DFT results

tetragonal FeCu<sub>2</sub>Ga<sub>4</sub> [I4/mmm, tetragonal], lattice parameters set to FeCu<sub>2</sub>Al<sub>4</sub> values by optB86b-vdW -> net magnetic moment μ 0.1 μB/atom
hexagonal W<sub>4</sub>TiC<sub>5</sub> [P-6m2, hexagonal] by r²SCAN+SOC -> net magnetic moment μ 0.1 μB/atom
tetragonal Li<sub>2</sub>MnSnSe<sub>4</sub> [I-4, tetragonal], under biaxial strain of +1.5% in the (001) plane by SCAN -> net magnetic moment μ 0.0 μB/atom
orthorhombic Co<sub>4</sub>Ni [Immm, orthorhombic] by WC -> net magnetic moment μ 1.4 μB/atom
monoclinic CoNi<sub>3</sub>Al<sub>2</sub> [P2/m, monoclinic] by AM05 -> net magnetic moment μ 0.3 μB/atom
tetragonal HfMnAu<sub>4</sub> [P4/mmm, tetragonal], P = 16 GPa by HSE12s -> net magnetic moment μ 0.7 μB/atom
rhombohedral ErAlO<sub>3</sub> [R-3c, rhombohedral] by r²SCANh -> net magnetic moment μ 0.6 μB/atom
Ni6AlSi [P4/mmm] by r²SCAN+rVV10 -> net magnetic moment μ 0.2 μB/atom
hexagonal ordered SrCo<sub>3</sub>Al<sub>0.5</sub>Ga<sub>1.5</sub> [P-6m2, hexagonal] by DFT-r2SCAN -> net magnetic moment μ 0.6 μB/atom
cubic Mn<sub>2</sub>FePb [F-43m, cubic] by DFT-HSE06 (remark: not the ground state) -> net magnetic moment μ 2.9 μB/atom
monoclinic FeNiPt<sub>8</sub> [P2/m, monoclinic] by rVV10+SOC -> net magnetic moment μ 0.5 μB/atom
cubic ordered Zr<sub>0.5</sub>Ti<sub>0.5</sub>F<sub>3</sub> [Fm-3m, cubic] by DFT (LDA) (remark: not the ground state) -> net magnetic moment μ 0.2 μB/atom
monoclinic MnNiTe<sub>4</sub> [P2/m, monoclinic] by rVV10 -> net magnetic moment μ 0.4 μB/atom
orthorhombic MoIn<sub>2</sub>SbO<sub>8</sub> [Cmmm, orthorhombic] by DFT-r2SCAN (remark: not the ground state) -> net magnetic moment μ 0.1 μB/atom
cubic VPd<sub>2</sub>Al [Fm-3m, cubic], lattice parameters set to VNi<sub>2</sub>Al values by DFT-HSE06 -> net magnetic moment μ 0.6 μB/atom
monoclinic NiAl<sub>2</sub>S<sub>4</sub> [C2/m, monoclinic] by r²SCAN+rVV10 -> net magnetic moment μ 0.0 μB/atom
tetragonal SrMoF<sub>6</sub> [I4/m, tetragonal] by DFT-PBEsol -> net magnetic moment μ 0.2 μB/atom
triclinic LaNiO<sub>4</sub> [P-1, triclinic] by DFT-PBEsol -> net magnetic moment μ 0.2 μB/atom
orthorhombic Ta<sub>2</sub>AlCo<sub>5</sub> [C222, orthorhombic], uniaxially strained by +1.2% along [100] by optB86b-vdW -> net magnetic moment μ 0.2 μB/atom
hexagonal Mn3Ge [P63/mmc], +2.4% biaxial strain in the (11-20) plane by DFT-PBEsol -> net magnetic moment μ 1.1 μB/atom; vs experiment: unstrained Mn3Ge (D0_22, I4/mmm): saturation moment per atom = 0.23 μB (298 K, composition Mn3.4Ge)
HfV2PtS8 [C2/m], on the lattice of HfSn2PtS8 by DFT-PBEsol -> net magnetic moment μ 0.2 μB/atom
cubic Rb<sub>2</sub>VMnF<sub>6</sub> [Fm-3m, cubic] by PBEsol+SOC -> net magnetic moment μ 0.2 μB/atom
tetragonal MnAl [P4/mmm, tetragonal] by WC -> net magnetic moment μ 0.9 μB/atom
tetragonal Mn<sub>2</sub>FeAl<sub>3</sub> [P4/mmm, tetragonal] by PBEsol+SOC -> net magnetic moment μ 0.7 μB/atom